PBEsol predicts that orthorhombic CoEuO₃ has an electronic density of states near the Fermi level (within about 0.4 eV) of 1.524 states/eV per atom, a spin polarization around the Fermi energy of 75.44 % and a highest spin magnetic moment among all atomic sites of 6.146 Bohr magnetons.
HISS predicts that AgW₅ (space group Cmmm) has an electronic density of states near the Fermi level (within about 0.2 eV) of 0.497 states/eV per atom.
MACE-MPA-0 (machine-learned potential) gives AlPd₄Sc₅ (space group P4/mmm) an isotropic shear modulus μ (Hill approximation) of 35.19 GPa, a VRH Young's modulus of 93.41 GPa, an elastic constant C11 of 130.4 GPa, an elastic constant C12 of 77.43 GPa, an elastic constant C13 of 74.21 GPa and an elastic constant C33 of 104.5 GPa.
v2-sregTM gives a sheet of NaOsOCl4 (space group C2/m) (2 layers) (remark: doubtful) a total magnetic moment per atom of 0.07 Bohr magnetons per atom.
HSE06 gives SrSbO₃ (space group R3) an atomic volume of 15.5 Å^3/atom.
PET-OMat-S (machine-learned potential) predicts that a neutral Pb vacancy (site 4 of 6) in Pb6SnSSe6 (space group Cm) (42-atom cell, from the pure elements) has an E_f of 1.28 eV.
PET-MAD-S 1.6 (machine-learned potential) gives the AgPt₂Mg₆(101̄0) surface (space group P3̄m1) (thickness t = 11.9 Å) a γ_surf of 1.16 J m⁻².
SevenNet-0 (machine-learned potential) predicts that C substituting for N (site 4 of 5) in Sc3GaAlN5 (space group R3m) (1 in 20) has a substitution energy E_sub of 2.76 eV.